{"formula": "the reaction SiHBr3* → SiBr3* + H* on Si-terminated hexagonal MoSi2(10-11)", "xc": "harmonic transition-state theory on r2SCAN+rVV10//rev-vdW-DF2", "remark": "the same calculation in rev-vdW-DF2 missed its lab check on barriers; the surface itself rearranges; DFT didn't follow the whole path", "log10 of the reverse reaction rate per site in s⁻¹ at unit coverages and 300 °C": 2.1}
{"formula": "pyridine adsorbed on Si(100)-(2×1), with one H on each dimer atom", "case": "coverage 0.85 per nm², intact", "xc": "RPBE-D3//r2SCAN+rVV10", "remark": "not checked against measurements", "energy of adsorption, negative when adsorption is favorable [eV]": -0.27}